- NaHCN2 in #57, neutral N-on-C antisite, 40-atom cell: r2SCAN+rVV10 net spin magnetic moment per cell 1 μB, maximum spin magnetic moment on a single atom 0.262 μB
- Co2Pt2Ni5 in C2/m: DFT-r2SCAN isotropic aggregate VP 5.225 km/s, transverse wave speed cT in a polycrystalline solid 2.688 km/s, Debye temperature ΘD from the average sound velocity 393.7 K